First-principles data

RuCp2 adsorbed on bare rutile TiO2(110), adsorbed without dissociation, 0.87/nm² by r2SCAN+rVV10 => shortest bond from adsorbate C to surface Ti 3.05 Å, largest change in C-C bond length on adsorption 0.012 Å
the reaction Rh(CH2CHCH2)3* → Rh(CH2CHCH2)2(CH2CHCH)* + H* on Rh(111) precovered with 12.7 H per nm², 1.57 nm² cell by RPBE//rev-vdW-DF2 (remark: the reactant is unbound in this method, so this means little) => activation barrier from the adsorbed reactant 0.68 eV
alpha-quartz SiO2 in P3221, Mg on Si's site next to Sn on Si's site, charge -2, atom: Mg with 4 O at 1.87 to 1.93 Å, part of the defect by r2SCAN ΔSCF (remark: such values missed their lab check, which had only other elements; the frozen core may make Mg's shifts 10 to 20% too large) => core-level Mg 2p binding-energy shift (relative to Mg on Si's site at charge -2) 0.17 eV, initial-state part of the Mg 2p shift (relative to Mg on Si's site at charge -2) 0.28 eV, final-state (screening) part of the Mg 2p shift (relative to Mg on Si's site at charge -2) -0.11 eV
a-GaZnO (Ga:Zn = 1:5), O atom (of those within 4 Å) whose 1s level changes most at an O vacancy holding one H (charge -1; with two electrons trapped on metals) by LAK ΔSCF on r2SCAN geometries (remark: not checked against measurements; a learned potential made the glass; some sites may ionize in a larger cell; most sites are probably less stable than at charge +1) => scatter (1σ) of the core-level O 1s binding-energy shift (over 6 sites) 0.40 eV
surface reaction MoCl2_ads → MoCl_ads + Cl_ads on Mo(110) with 7.1 × 10¹⁴ cm⁻² of preadsorbed Cl, A = 1.12 nm² by rev-vdW-DF2 (remark: this method missed its lab check on clean surfaces' barriers; the layer rearranges into a higher form than its reference, and a lower one may exist; the saddle has no imaginary mode on a rigid slab) => activation barrier from the adsorbed reactant 0.56 eV, reverse activation barrier from the separately adsorbed products 0.55 eV
the gas-phase dissociative ionization e⁻ + NH3 → NH2 + H⁺ + 2 e⁻ by B2GP-PLYP-D3(BJ)//ωB97X-D3(BJ) (remark: this method's mean absolute error is over its lab check's limit) => thermochemical threshold energy at 0 K 18.03 eV
zinc-blende Si0.5Ge0.5 in F-43m, C substituting for Si paired with a missing Si atom, chemically ordered alloy, total spin moment of 1 μ_B in the +1 charge state and 0 μ_B in the 0 charge state by HSE06 + one-dimensional multiphonon theory (remark: the same atoms are lower as another defect; the spin is unsure; may be a broken-symmetry spin state; such values missed their lab check badly, and real capture can be far faster) => direct multiphonon capture cross-section at 300 K (hole capture at charge 0) 3.2e-14 cm², direct multiphonon capture cross-section at 150 K (hole capture at charge 0) 6.2e-14 cm², direct multiphonon capture cross-section at 450 K (hole capture at charge 0) 2.2e-14 cm², direct multiphonon capture coefficient at 300 K (hole capture at charge 0) 5.6e-07 cm³/s, activation energy of the capture cross-section near 300 K (hole capture at charge 0) -0.03 eV
polar orthorhombic (Pca21) Hf0.5Zr0.5O2 with Y on 6.25% of the cation sites and Ta on 6.25% of the cation sites, zero pressure, single Hf14Zr14Y2Ta2O64 SQS realization, uniform (no nucleation or domain walls) switching through the tetragonal phase by HSE06 on r2SCAN+rVV10 geometries => theoretical band gap (at the transition state) 5.5 eV
diamond cubic Si in Fd-3m, Fe interstitial, charge +1, spin 3/2, about C3v symmetry, nucleus: Si with 4 Si at 2.33 to 2.35 Å, 4.8 Å from the atom with the most spin by DD-PBE0 on HSE06 geometries (remark: the isotropic part lacks core polarization) => isotropic ²⁹Si hyperfine coupling a -4.86 MHz, axial ²⁹Si hyperfine coupling b (A∥ = a + 2b) -1.78 MHz
180° domain wall on (010) in polar orthorhombic (Pca21) ZrO2, with the tetragonal pattern reversed and the polar layers in register, which is locally Pbca, strained across the polar axis by 0% along a and +1.5% along b by HSE06 on r2SCAN+rVV10 geometries (remark: not checked against measurements) => theoretical band gap (of a single domain, on the supercell's k-mesh) 5.5 eV, theoretical band gap (with the walls, on the supercell's k-mesh) 5.4 eV, valence band edge relative to a single domain's -0.01 eV, conduction band edge relative to a single domain's -0.13 eV
sapphire (Al2O3), C substituting for Al paired with F substituting for O, charge 0, C1 symmetry, local vibrational mode: the highest of 2 by DFT (r2SCAN) (remark: its lab check passed, but had no case like this) => isotope shift of the harmonic wavenumber (¹³C in place of ¹²C at the defect's C) -28.2 cm-1
C54 TiSi2 in Fddd, Y substituting for Ti by DFT (r2SCAN) (remark: not checked against measurements) => lowest principal value of the elastic dipole (positive if it expands the crystal) 12.4 eV, middle principal value of the elastic dipole (positive if it expands the crystal) 14.9 eV, highest principal value of the elastic dipole (positive if it expands the crystal) 18.8 eV
TiO2 in the rutile structure with B on 2 of the Ti sites and 1 O site left vacant in 12 formula units, stress-free P1 structure, lowest-energy arrangement identified by DD-PBE0 on r2SCAN+rVV10 geometries (remark: not checked against measurements; the rutile cell is partly reconstructed; the rutile cell can't hold a distortion that may lower it) => theoretical band gap 3.6 eV
half-Heusler MgPtSb in F-43m, averaged over orientations, single crystal with fully diffuse surfaces by PBEsol + a Boltzmann size-effect model (remark: not checked against measurements; its bulk resistivity comes from a calculation that missed its lab check) => square-wire resistivity at 295 K (5 nm wide) 34.3 μΩ cm, square-wire resistivity at 295 K (10 nm wide) 22.9 μΩ cm, square-wire resistivity at 295 K (20 nm wide) 17.1 μΩ cm, square-wire resistivity at 295 K (50 nm wide) 13.8 μΩ cm
clean (010) face of orthorhombic NiSi (Pnma, shortest axis b), C atom (bonded to 3 C) of intact adsorbed Pt(MeCp)Me3, θ = 0.89 nm⁻² by RPBE ΔSCF on r2SCAN+rVV10 geometries (remark: its lab check passed, but had no case like this; the thin slab distorts; the surface is metastable, as it has a lower form; partly dissociated, with a bond stretched by over 18%; at best metastable, as a reacted form is lower) => core-level C 1s binding energy (from the Fermi level, calibrated to one measured line) 284.40 eV
interstitial H in amorphous In-Ga-Zn-O with an In:Ga:Zn atomic ratio of 2:3:1, realization no. 3 of the 174-atom cell by HSE06 (relaxed in HSE06) + transition-state theory with r2SCAN prefactors (remark: a learned potential made the glass; the activation energy is too high, to judge by measurements) => activation energy of the defect's diffusivity (charge +1, 100 to 400 °C) 1.12 eV, log10 of the diffusivity's Arrhenius prefactor in cm²/s (charge +1, 100 to 400 °C) -1.9
non-crystalline In–Ga–Zn oxide with [In]:[Ga]:[Zn] = 2:1:1, O atom (bonded to 2 In and 2 Ga at 1.85 to 2.43 Å), quenched structure 7, no defects by LAK on r2SCAN geometries (remark: such values missed their lab check; a learned potential made the glass) => quadrupole coupling C_Q of ¹⁷O -3.19 MHz
reaction Ti(C6H6)* → Ti(cyclo[CCHCHCHCHCH])* + H* on N/Ti-terminated TiN(100) by harmonic transition-state theory on rev-vdW-DF2 (remark: this method missed its lab check on barriers) => log10 of the forward rate constant in s⁻¹ (200 °C) -2.5, log10 of the forward rate constant in s⁻¹ (300 °C) 0.1, log10 of the forward rate constant in s⁻¹ (400 °C) 1.9, log10 of the backward rate constant in s⁻¹ (300 °C, per site at unit coverages) 8.2
low-density a-InGaZnO4 (ρ = 5.53 g/cm³), Zn atom (bonded to 4 O; 3.45 Å from the defect) at an O vacancy (charge 0; the missing O was bonded to 2 In, 1 Ga and 1 Zn; nearest metals Ga at 1.4 Å, Zn at 1.6 Å, In at 2.5 Å, In at 2.9 Å and Ga at 3.1 Å) by DFT (r2SCAN) (remark: such values missed their lab check; a learned potential made the glass; the sign means little, as η is near 1) => quadrupole coupling C_Q of ⁶⁷Zn 20.2 MHz, field-gradient asymmetry η 0.91
monoclinic HfO2 in P21/c, B substituting for Hf, overall spin moment 2 μB when the defect charge is +1, 1 μB when it is 0 by DD-r2SCAN (remark: it has rearranged away from the named sites; the same atoms are lower as another defect; the host itself traps this carrier about as well) => transition level above valence band (+1/0) 0.95 eV, transition level below conduction band (+1/0) 5.63 eV
cubic diamond (C), Pt on a lattice site, charge state +1, 1 unpaired electron by HSE06 (partly with r2SCAN force constants) + T-matrix (remark: not checked against measurements; leaves out scattering by the defect's spin or reorientation; rough, as its electronic state depends on the k-points; the force constants are rough) => resonant phonon-scattering frequency 3.7 THz
an isolated pair of neutral Ga and Xe atoms, lowest electronic state found, spin-unrestricted by scalar-relativistic LDA (remark: unlike r2SCAN's) => net number of unpaired spins (0.7 Å apart) 1
CoSi in P213, Hf substituting for Co by RPBE (remark: not checked against measurements; may not be converged with the cell's size) => formation energy relative to that of Hf's most stable site (extreme Co-rich limit, where a native defect costs no energy) 3.47 eV, formation energy relative to that of Hf's most stable site (extreme Si-rich limit, where a native defect costs no energy) 0.02 eV, formation energy relative to that of Hf's most stable site (chemical potentials midway between their two extremes) 1.74 eV
bixbyite Dy2O3, Ta substituting for Dy, at the 24d position, 6 × O at ⟨d⟩ = 2.28 Å, all Δμ = 0 relative to the elements by rev-vdW-DF2 with HSE06 band edges (remark: the guest's 4f shell is frozen; not checked against measurements) => formation energy with Fermi level in mid gap 0.63 eV, most stable charge with Fermi level in mid gap 2 e